{"formula": "LiZrRuP", "sg": "F-43m", "xc": "HSE06", "formation energy from the elements [eV per atom]": -0.8}
{"formula": "HfZrO", "sg": "P3m1", "xc": "r2SCAN+rVV10", "formation energy from the elements [eV per atom]": -1.9}
{"formula": "InGaAl2AsPSb2", "sg": "P1", "xc": "HSE06", "formation energy from the elements [eV per atom]": -0.3}
{"formula": "AgHg2GaSe4", "sg": "I-42m", "xc": "vdW-DF3-opt1", "formation energy from the elements [eV per atom]": -0.3}
{"formula": "Rh2PdAl", "sg": "P4/mmm", "xc": "r2SCAN", "formation energy from the elements [eV per atom]": -0.5}
{"formula": "Li3Ba2SrP3", "sg": "R32", "xc": "GAM", "formation energy from the elements [eV per atom]": -0.5}
{"formula": "Ba2FeGa", "sg": "R3m", "xc": "MACE-MPA-0 (machine-learned potential)", "formation energy from the elements [eV per atom]": 0.0}
{"formula": "InAlS3", "sg": "R3m", "xc": "LDA", "formation energy from the elements [eV per atom]": -0.9}
{"formula": "AuCu3Hg4", "sg": "P4/mmm", "xc": "WC", "remark": "doubtful: it includes the strain energy of another functional's geometry", "formation energy from the elements [eV per atom]": -0.1}
{"formula": "TaNbAsP", "sg": "Pc", "xc": "PBEsol", "formation energy from the elements [eV per atom]": -0.9}
{"formula": "Pb6CdSe7", "sg": "I4/mmm", "xc": "PET-OMAD-S (machine-learned potential)", "formation energy from the elements [eV per atom]": -0.5}
{"formula": "BaAg2SnS2Se2", "sg": "C2", "xc": "HSE06", "formation energy from the elements [eV per atom]": -0.9}
{"formula": "BaSrZnB2O6", "sg": "Cm", "xc": "vdW-DF-C09", "remark": "doubtful: it includes the strain energy of another functional's geometry", "formation energy from the elements [eV per atom]": -2.8}
{"formula": "Nb3WS8", "sg": "R-3m", "xc": "LDA", "remark": "doubtful: it includes the strain energy of another functional's geometry", "formation energy from the elements [eV per atom]": -1.0}
{"formula": "NaInSe2", "sg": "I-42d", "xc": "r2SCAN", "formation energy from the elements [eV per atom]": -1.0}
{"formula": "Li2InAlS4", "sg": "I-42m", "xc": "HSE06", "formation energy from the elements [eV per atom]": -1.2}
{"formula": "Hg3ZnSeTe3", "sg": "Cm", "xc": "vdW-DF3-opt2", "remark": "doubtful: it includes the strain energy of another functional's geometry", "formation energy from the elements [eV per atom]": -0.2}
{"formula": "RuLiZn2", "sg": "Fm-3m", "xc": "HSE06", "formation energy from the elements [eV per atom]": -0.1}
{"formula": "Y2C", "sg": "P-3m1", "xc": "PET-OMat-S (machine-learned potential)", "formation energy from the elements [eV per atom]": -0.3}
{"formula": "Mg3Zr2", "sg": "R-3m", "xc": "PBEsol", "formation energy from the elements [eV per atom]": 0.0}
{"formula": "WCu2Ag", "sg": "P4/mmm", "xc": "AM05", "formation energy from the elements [eV per atom]": 0.2}
{"formula": "CsLiH4N2", "sg": "Pm", "xc": "PBEsol", "formation energy from the elements [eV per atom]": -0.4}
{"formula": "Ti3Zn2Ge", "sg": "P4/mmm", "xc": "AM05", "remark": "doubtful: it includes the strain energy of another functional's geometry", "formation energy from the elements [eV per atom]": -0.3}
{"formula": "Cd2N2Se3S3", "sg": "P1", "xc": "rVV10", "formation energy from the elements [eV per atom]": 0.1}
{"formula": "In3AlSbN3", "sg": "Pmm2", "xc": "r2SCAN", "formation energy from the elements [eV per atom]": -0.1}
{"formula": "ScZrIr2", "sg": "Fm-3m", "xc": "r2SCAN", "formation energy from the elements [eV per atom]": -1.0}
{"formula": "LuCoIn5", "sg": "P4/mmm", "xc": "r2SCAN+rVV10", "formation energy from the elements [eV per atom]": -0.3}
{"formula": "W4Se3STe4", "sg": "Cm", "xc": "LDA", "remark": "doubtful: it includes the strain energy of another functional's geometry", "formation energy from the elements [eV per atom]": -0.4}
{"formula": "LiKSO4", "sg": "I-4", "xc": "MACE-MPA-0 (machine-learned potential)", "formation energy from the elements [eV per atom]": -2.0}
{"formula": "Hf3WO8", "sg": "Immm", "xc": "vdW-DF2", "remark": "doubtful: it includes the strain energy of another functional's geometry", "formation energy from the elements [eV per atom]": -3.4}
{"formula": "Ta2PdAu3", "sg": "P4mm", "xc": "r2SCAN+SOC", "formation energy from the elements [eV per atom]": -0.2}
{"formula": "NaBaTi2O6", "sg": "P4/mmm", "xc": "PBEsol", "formation energy from the elements [eV per atom]": -2.7}